Computed values

| formula | space group | functional | result |
|---|---|---|---|
| BiInSe3 | R3m | vdW-DF-cx | crystal density 7.00 g/cc; energy relative to the most stable decomposition products -6 meV/atom |
| TiV7 | R-3m | DFT-r2SCAN | crystal density 5.96 g/cc; energy relative to the most stable decomposition products 28 meV/atom; cohesive energy per atom 4.65 eV atom⁻¹; electronic DOS g(EF) 1.36 per eV per atom |
| (NO2)8Ir(AsF6)7F6 | P-1 | r2SCAN+rVV10 | crystal density 3.43 g/cc; energy relative to the most stable decomposition products 0 meV/atom; cohesive energy per atom 3.59 eV atom⁻¹ |
| Ti12Ga8N3 | R32 | DFT-r2SCAN | crystal density 6.09 g/cc; energy relative to the most stable decomposition products 77 meV/atom; cohesive energy per atom 4.92 eV atom⁻¹; electronic DOS g(EF) 0.70 per eV per atom |
| Sc3IrAl3Si2 | P-62m | DFT-r2SCAN | crystal density 5.02 g/cc; energy relative to the most stable decomposition products -48 meV/atom; cohesive energy per atom 5.30 eV atom⁻¹; electronic DOS g(EF) 0.28 per eV per atom |
| Mn2Fe3Ga3 | C2/m | DFT-r2SCAN | crystal density 7.71 g/cc; energy relative to the most stable decomposition products 147 meV/atom; cohesive energy per atom 3.66 eV atom⁻¹; electronic DOS g(EF) 0.58 per eV per atom |
| Mg2CdS3 | Cmc21 | DFT-r2SCAN | crystal density 3.02 g/cc; energy relative to the most stable decomposition products 15 meV/atom; cohesive energy per atom 3.60 eV atom⁻¹ |
| Ca3Cu12PdSn16O48 | Fmm2 | DFT-HSE06 | crystal density 6.75 g/cc; energy relative to the most stable decomposition products 49 meV/atom |
| Ho3ONSe2 | C2/m | DFT-r2SCAN | crystal density 7.98 g/cc; energy relative to the most stable decomposition products 2 meV/atom |
| Gd12Al20O47S | P1 | DFT-r2SCAN | crystal density 5.91 g/cc; energy relative to the most stable decomposition products 35 meV/atom; cohesive energy per atom 6.66 eV atom⁻¹ |
| TaWB2 | Amm2 | DFT-r2SCAN | crystal density 14.92 g/cc; energy relative to the most stable decomposition products -7 meV/atom; cohesive energy per atom 7.69 eV atom⁻¹; electronic DOS g(EF) 0.33 per eV per atom |
| Sc16AlGe15O56 | R-3m | DFT-r2SCAN | crystal density 5.12 g/cc; energy relative to the most stable decomposition products 16 meV/atom; cohesive energy per atom 6.03 eV atom⁻¹; electronic DOS g(EF) 0.21 per eV per atom |
| Ti6ON5 | C2/m | DFT-r2SCAN | crystal density 5.41 g/cc; energy relative to the most stable decomposition products 3 meV/atom; cohesive energy per atom 6.66 eV atom⁻¹; electronic DOS g(EF) 0.49 per eV per atom |
| orthorhombic perovskite SrRhO3 | - | DFT-r2SCAN | crystal density 6.53 g/cc; energy relative to the most stable decomposition products 20 meV/atom; cohesive energy per atom 4.97 eV atom⁻¹; electronic DOS g(EF) 0.41 per eV per atom |
| YPd2Sn | Fm-3m | DFT-PBEsol | crystal density 9.31 g/cc; energy relative to the most stable decomposition products 21 meV/atom; electronic DOS g(EF) 0.48 per eV per atom |
| Mg3Ni2Ga | Fd-3m | DFT-r2SCAN | crystal density 4.65 g/cc; energy relative to the most stable decomposition products -38 meV/atom; cohesive energy per atom 3.18 eV atom⁻¹; electronic DOS g(EF) 0.42 per eV per atom |